Computed values

At the rev-vdW-DF2 level, CN overlayer on CoSi(100) with both Co and Si exposed (in-plane cell area 1.17 nm²) (remark: at best metastable in rev-vdW-DF2; a forced packing, past saturation) shows a work function at an adsorbate density of 13.7 nm⁻² of 9.08 eV and a mean atoms-in-molecules (Bader) net charge per adsorbate at 13.7 per square nanometre of -0.62 e. According to r2SCAN+rVV10, pseudomorphic Pd on Fe(100) (3 monolayers) has an E_vac − EF of 5.11 eV, a nearest-neighbour distance between first-layer atoms and substrate Fe atoms of 2.56 Å, a mean Bader charge per first-layer atom of -0.34 e, a layer-resolved Hirshfeld spin moment per atom of the top layer, absolute value of 0.34 μ_B and a surface d-band center vs. EF, top layer of -1.66 eV. According to r2SCAN+rVV10, an inhibitor layer of butanal (bound by butanal → C4H7O* + ½ H2) on bare W(110) (1.48 nm² cell, 0.7 molecules per nm²) has an E_vac − EF of 4.43 eV. According to RPBE on rescaled r2SCAN geometries, a free-standing 4.04 nm thick (100) film of Ir (Fm-3m, #225) (number of atomic layers N = 21) (remark: this method missed its lab check on elements' work functions) has an electron work function of 5.40 eV. According to r2SCAN+rVV10, an inhibitor layer of phenol (bound by phenol → C6H5O* + ½ H2) on bare (110) face of molybdenum (surface cell area 1.54 nm², 0.7 molecules nm⁻²) has an E_vac − EF of 4.27 eV. At the rev-vdW-DF2 level, SiH* on Cu(111) (in-plane cell area 0.9 nm²) (remark: at best metastable in rev-vdW-DF2) shows a work function at an adsorbate density of 14.4 nm⁻² of 4.52 eV and a mean atoms-in-molecules (Bader) net charge per adsorbate at 14.4 per square nanometre of 0.06 e. At the r²SCAN level, a free-standing 0.4 nm thick (100) film of Al (Fm-3m, #225) (number of atomic layers N = 2) (remark: this method missed its lab check on elements' work functions) shows an electron work function of 4.53 eV. At the rev-vdW-DF2 level, adsorbed layer of N atoms on Si-terminated CoSi2(111) (in-plane cell area 1.12 nm²) (remark: the surface itself rearranges; at best metastable in rev-vdW-DF2; may be far too high, as forms that rebuild the surface were set aside) shows a work function at an adsorbate density of 11.7 nm⁻² of 5.16 eV, a mean atoms-in-molecules (Bader) net charge per adsorbate at 11.7 per square nanometre of -2.02 e, a work function at an adsorbate density of 14.3 nm⁻² of 4.89 eV and a mean atoms-in-molecules (Bader) net charge per adsorbate at 14.3 per square nanometre of -2.01 e. According to r2SCAN+rVV10, Cl/RuAl(110) with 8.0 Cl atoms nm⁻² adsorbed on the originally clean surface (surface area of 1.00 nm² per cell) (remark: r2SCAN+rVV10's magnetism here may be an artefact; this method missed its lab check on level shifts) has a φ of 4.94 eV and a change in surface work function compared with the surface before modification of 0.11 eV. According to rev-vdW-DF2, an adlayer of dmpd on Ru(0001) (1.59 nm² cell, dmpd: 2,4-dimethylpentadienyl) has a work function at an adsorbate density of 2.5 nm⁻² of 3.29 eV, a mean atoms-in-molecules (Bader) net charge per adsorbate at 2.5 per square nanometre of -0.76 e, a work function at an adsorbate density of 3.8 nm⁻² of 3.71 eV and a mean atoms-in-molecules (Bader) net charge per adsorbate at 3.8 per square nanometre of -0.44 e. According to r2SCAN+rVV10, Ir grown pseudomorphically on Au(111) (1 ML coverage) has an E_vac − EF of 5.95 eV, a nearest-neighbour distance between first-layer atoms and substrate Au atoms of 2.79 Å, a mean Bader charge per first-layer atom of -0.03 e, a layer-resolved Hirshfeld spin moment per atom of the top layer, absolute value of 0.70 μ_B and a surface d-band center vs. EF, top layer of -1.53 eV. According to rev-vdW-DF2, oxygen adatom layer on the silicon-terminated (111) surface of TiSi2 in the C54 structure (in-plane cell area 1.36 nm²) (remark: the surface itself rearranges; may be far too high, as forms that rebuild the surface were set aside) has a work function at an adsorbate density of 17.6 nm⁻² of 5.03 eV and a mean atoms-in-molecules (Bader) net charge per adsorbate at 17.6 per square nanometre of -1.57 e. According to r2SCAN+rVV10, Os grown pseudomorphically on Au(110) (1 ML coverage) (remark: includes a change of the substrate itself) has an E_vac − EF of 4.74 eV, a nearest-neighbour distance between first-layer atoms and substrate Au atoms of 2.67 Å, a mean Bader charge per first-layer atom of 0.24 e, a layer-resolved Hirshfeld spin moment per atom of the top layer, absolute value of 1.98 μ_B and a surface d-band center vs. EF, top layer of -1.32 eV. At the rev-vdW-DF2 level, an adlayer of atomic Br on Al/Sc-terminated Al3Sc(111) (1.16 nm² cell) shows a work function at an adsorbate density of 6.9 nm⁻² of 4.78 eV, a mean atoms-in-molecules (Bader) net charge per adsorbate at 6.9 per square nanometre of -0.73 e, a work function at an adsorbate density of 7.7 nm⁻² of 4.85 eV, a mean atoms-in-molecules (Bader) net charge per adsorbate at 7.7 per square nanometre of -0.71 e, a work function at an adsorbate density of 10.3 nm⁻² of 4.87 eV and a mean atoms-in-molecules (Bader) net charge per adsorbate at 10.3 per square nanometre of -0.70 e. According to rev-vdW-DF2, CH3O* on Co(0001) (in-plane cell area 0.85 nm²) has a work function at an adsorbate density of 8.2 nm⁻² of 2.93 eV, a mean atoms-in-molecules (Bader) net charge per adsorbate at 8.2 per square nanometre of -0.59 e, a work function at an adsorbate density of 9.4 nm⁻² of 2.91 eV, a mean atoms-in-molecules (Bader) net charge per adsorbate at 9.4 per square nanometre of -0.59 e, a work function at an adsorbate density of 10.6 nm⁻² of 3.01 eV and a mean atoms-in-molecules (Bader) net charge per adsorbate at 10.6 per square nanometre of -0.58 e. At the RPBE on rescaled PBEsol geometries level, a free-standing 0.58 nm diameter [111] nanowire of Pt (Fm-3m, #225) (12 atoms/cell) (remark: this method missed its lab check on elements' work functions) shows an electron work function of 5.15 eV. At the r²SCAN level, a free-standing 0.41 nm thick (11-20) film of Os (P63/mmc) (3 atomic layers) (remark: this method missed its lab check on elements' work functions; magnetic here, unlike the bulk, perhaps spuriously) shows an electron work function of 4.95 eV. At the RPBE on rescaled r2SCAN geometries level, a free-standing 0.23 nm thick (110) film of Nb (Im-3m, #229) (1-atomic-layer slab) (remark: this method missed its lab check on elements' work functions) shows an electron work function of 4.46 eV. According to PBEsol on rescaled r2SCAN geometries, a free-standing 0.59 nm thick (001) film of NbAs (I41md) (4 atomic layers, unlike faces with the top one Nb-terminated, with 8.3 N atoms/nm² adsorbed in an ordered layer on the top face) (remark: this method missed its lab check on elements' work functions) has a work function Φ averaged over both faces of 5.77 eV. At the rev-vdW-DF2 level, CH3C overlayer on NiAl(110) with both Al and Ni exposed (in-plane cell area 0.94 nm²) shows a work function at an adsorbate density of 4.3 nm⁻² of 4.14 eV, a mean atoms-in-molecules (Bader) net charge per adsorbate at 4.3 per square nanometre of -1.18 e, a work function at an adsorbate density of 5.3 nm⁻² of 4.05 eV, a mean atoms-in-molecules (Bader) net charge per adsorbate at 5.3 per square nanometre of -1.13 e, a work function at an adsorbate density of 6.4 nm⁻² of 3.95 eV and a mean atoms-in-molecules (Bader) net charge per adsorbate at 6.4 per square nanometre of -1.10 e. At the r2SCAN+rVV10 level, Ni grown pseudomorphically on Re(0001) (1 ML coverage) shows an E_vac − EF of 4.33 eV, a nearest-neighbour distance between first-layer atoms and substrate Re atoms of 2.54 Å, a mean Bader charge per first-layer atom of -0.10 e, a layer-resolved Hirshfeld spin moment per atom of the top layer, absolute value of 0.70 μ_B and a surface d-band center vs. EF, top layer of -1.67 eV. At the RPBE on rescaled r2SCAN geometries level, a free-standing 0.75 nm thick (100) film of IrAl (Pm-3m, #221) (5 atomic planes thick, aluminum outermost on each side) (remark: this method missed its lab check on elements' work functions) shows an electron work function of 4.08 eV. According to rev-vdW-DF2, an overlayer of N(CH3)2 species on the ZrSi2(021) slab terminated by Si atoms (bulk axes c < a < b) (in-plane cell area 0.92 nm²) (remark: the surface itself rearranges; a forced packing, past saturation; may be far too high, as forms that rebuild the surface were set aside) has a work function at an adsorbate density of 7.6 nm⁻² of 2.96 eV and a mean atoms-in-molecules (Bader) net charge per adsorbate at 7.6 per square nanometre of -0.80 e. According to PBEsol on rescaled r2SCAN geometries, a free-standing 2.98 nm thick (0001) film of WC (P-6m2, #187) (21 atomic planes thick, tungsten outermost on each side) (remark: this method missed its lab check on elements' work functions) has an electron work function of 5.03 eV.